Be-doped wurtzite ZnO with Be on 41.7% of cation sites, relaxed lattice parameters and positions (zero stress), one Zn28Be20O48 SQS, no configurational averaging by r2SCAN+rVV10 → average volume per cation 18.90 Å3, ratio of the c to the a lattice parameter 1.620, average internal parameter u 0.3777
Sc-doped wurtzite GaN with Sc on 33.3% of cation sites, (0001) film, +3% biaxial strain, one Ga32Sc16N48 SQS by r2SCAN+rVV10 → average volume per cation 25.05 Å3, ratio of the c to the a lattice parameter 1.474, average internal parameter u 0.4025, mean of the two in-plane normal stresses (positive in tension) 7.9 GPa
Gd,Ti-codoped t-HfO2 (P42/nmc) with 12.5% Gd and 6.25% Ti on the cation sublattice and 3.12% of O sites vacant for charge compensation, relaxed lattice parameters and positions (zero stress), one Hf26Gd4Ti2O62 SQS, no configurational averaging by r2SCAN+rVV10 (remark: the tetragonal cell is distorted, and is tetragonal only on average; nearer to cubic than to tetragonal) → average volume per cation 33.47 Å3
La- and W-codoped o-HfO2 (Pca2₁), La at 12.5% and W at 6.25% of the cation sublattice, zero external stress, one special quasi-random Hf26La4W2O64 cell, domain-wall-free switching with interchange of the spacer and polar layers by r2SCAN+rVV10 (remark: another path to the same state is lower) → average volume per cation in the transition-state structure 36.30 Å3, calculated E_gap (at the transition state) 3.00 eV
Ga-doped wurtzite Al0.83Sc0.17N with Ga on 33.3% of cation sites, stress-free, single Al24Ga16Sc8N48 special quasirandom structure, collective polarization reversal through the hexagonal-BN-like intermediate by r2SCAN+rVV10 → average volume per cation in the transition-state structure 21.43 Å3, ratio of lattice constants c/a at the transition state 1.295, calculated E_gap (at the transition state) 2.71 eV
La-substituted polar orthorhombic Hf0.5Zr0.5O2 with La on 6.25% of cation sites and 1.56% of the O sites vacant to compensate it, (001) film, -1% biaxial strain, one Hf15Zr15La2O63 SQS, lowest-barrier unconstrained switching path found, 32 f.u. by r2SCAN+rVV10 → average volume per cation in the transition-state structure 33.55 Å3, calculated E_gap (at the transition state) 4.16 eV
polar orthorhombic (Pca21) HfO2 with Si on 6.25% of the cation sites and uncompensated vacancies on 3.12% of the O sites, stress-free, one quasi-random Hf30Si2O62 cell, lowest unconstrained path found for polarization reversal in 32 formula units by r2SCAN+rVV10 (remark: the saddle is unconfirmed) → average volume per cation in the transition-state structure 32.35 Å3, calculated E_gap (at the transition state) 1.58 eV
Al0.67Sc0.33N, layered hexagonal, buckling suppressed by constraint, La dopant on 8.33% of cation sites, pinned to the wurtzite polymorph's (0001) surface mesh, biaxial in-plane strain of +2%, cation disorder from a single Al28Sc16La4N48 SQS by r2SCAN+rVV10 → average volume per cation 22.90 Å3, ratio of the c to the a lattice parameter 1.350, mean of the two in-plane normal stresses (positive in tension) -12.6 GPa
cubic rocksalt (B1) AlN with zinc and silicon substituting 4.17% and 4.17% of the cations, respectively, relaxed lattice parameters and positions (zero stress), one Al44Zn2Si2N48 SQS, no configurational averaging by r2SCAN+rVV10 → average volume per cation 16.49 Å3
zb-Al0.67Sc0.33N:O (6.25% of anion sites) with compensating cation vacancies (2.08% of cation sites), relaxed lattice parameters and positions (zero stress), one Al31Sc16N45O3 SQS, no configurational averaging by r2SCAN+rVV10 → average volume per cation 23.21 Å3
layered hexagonal (held flat) GaN with Y on 33.3% of the cation sites, clamped to the wurtzite phase's (0001) plane at -3% biaxial strain, one quasi-random Ga32Y16N48 cell by r2SCAN+rVV10 → average volume per cation 27.72 Å3, ratio of the c to the a lattice parameter 1.788, mean of the two in-plane normal stresses (positive in tension) -9.4 GPa
P21/c ZrO2 with 3.12% of the cations replaced by Ba, charge-balanced by O vacancies at 1.56% site concentration, εxx = εyy = -1% referred to the polar phase's (001) plane, this phase's own lowest-energy orientation, one SQS realization, Zr31BaO63 by r2SCAN+rVV10 → average volume per cation 34.61 Å3, mean of the two in-plane normal stresses (positive in tension) -4.8 GPa
rock-salt ZnO doped with 16.7 at.% Sr (cation basis), relaxed lattice parameters and positions (zero stress), one Zn40Sr8O48 SQS, no configurational averaging by r2SCAN+rVV10 → average volume per cation 22.27 Å3
B-doped wurtzite AlN with B on 8.33% of cation sites, (0001) film, -3% biaxial strain, one Al44B4N48 SQS by r2SCAN+rVV10 → average volume per cation 19.04 Å3, ratio of the c to the a lattice parameter 1.679, average internal parameter u 0.3742, mean of the two in-plane normal stresses (positive in tension) -17.2 GPa
HfO2 in space group Pca2₁ (No. 29), +2% biaxial strain in the (001) plane of the film by r2SCAN+rVV10 → average volume per cation 34.05 Å3, avg. polar displacement of anions vs. ideal fluorite lattice sites 0.266 Å, mean of the two in-plane normal stresses (positive in tension) 8.9 GPa
wurtzite GaN with Sb on 4.17% of the cation sites, stress-free, one quasi-random Ga46Sb2N48 cell, lowest unconstrained path found for polarization reversal in 48 formula units by r2SCAN+rVV10 (remark: the saddle is unconfirmed) → average volume per cation in the transition-state structure 23.69 Å3, ratio of lattice constants c/a at the transition state 1.667, calculated E_gap (at the transition state) 1.25 eV
Mg-substituted polar orthorhombic Hf0.5Zr0.5O2 with Mg on 3.12% of cation sites and 1.56% of the O sites vacant to compensate it, film orientation (111), biaxial strain +1%, one Zr16Hf15MgO63 SQS, switching path: uniform, via Pbcm, oxygen through the cation planes by r2SCAN+rVV10 → average volume per cation in the transition-state structure 33.37 Å3, calculated E_gap (at the transition state) 3.96 eV
Sb-doped wurtzite GaN with Sb on 25% of cation sites, relaxed lattice parameters and positions (zero stress), one Ga36Sb12N48 SQS, no configurational averaging by r2SCAN+rVV10 → average volume per cation 25.15 Å3, ratio of the c to the a lattice parameter 1.600, average internal parameter u 0.3783
wurtzite AlN co-doped with Zn (6.25% of cation sites) and Mo (2.08% of cation sites), stress-free, single Al44Zn3MoN48 special quasirandom structure, collective polarization reversal through the hexagonal-BN-like intermediate by r2SCAN+rVV10 → average volume per cation in the transition-state structure 19.86 Å3, ratio of lattice constants c/a at the transition state 1.297, calculated E_gap (at the transition state) 0.75 eV
Ba-substituted polar orthorhombic HfO2 with Ba on 3.12% of cation sites and 1.56% of the O sites vacant to compensate it, (001) film, +3% biaxial strain, one Hf31BaO63 SQS by r2SCAN+rVV10 → average volume per cation 34.94 Å3, avg. polar displacement of anions vs. ideal fluorite lattice sites 0.237 Å, mean of the two in-plane normal stresses (positive in tension) 10.5 GPa
Sb-substituted polar orthorhombic Hf0.5Zr0.5O2 with Sb on 6.25% of cation sites and 1.56% of the O sites vacant to compensate it, relaxed lattice parameters and positions (zero stress), one Hf15Zr15Sb2O63 SQS, no configurational averaging by r2SCAN+rVV10 → average volume per cation 33.83 Å3, avg. polar displacement of anions vs. ideal fluorite lattice sites 0.272 Å
zinc and hafnium co-doped zinc blende AlN, 4.17 at.% Zn and 4.17 at.% Hf on the cation sublattice, relaxed lattice parameters and positions (zero stress), one Al44Zn2Hf2N48 SQS, no configurational averaging by r2SCAN+rVV10 → average volume per cation 21.27 Å3
layered h-AlN (constrained flat) with 16.7% La on the cation sublattice and the dopants successively filling adjacent c-planes, σ = 0, Al40La8N48 supercell by r2SCAN+rVV10 → average volume per cation 23.58 Å3, ratio of the c to the a lattice parameter 1.314
Sc-doped wurtzite AlN with Sc on 8.33% of cation sites, stress-free, single Al44Sc4N48 special quasirandom structure, collective polarization reversal through the hexagonal-BN-like intermediate by r2SCAN+rVV10 → average volume per cation in the transition-state structure 20.20 Å3, ratio of lattice constants c/a at the transition state 1.303, calculated E_gap (at the transition state) 3.24 eV